MgO, Mn_Mg defect, +2 charge state with 3 unpaired e⁻
functional: DFT-r2SCAN
off-center displacement of Mn: 0.00 Å

3C-SiC [F-43m], Mn at the C position, charge state +1, 2 unpaired electrons, off-site Mn resembling a vacancy-interstitial pair
functional: DFT-r2SCAN
off-center displacement of Mn: 1.05 Å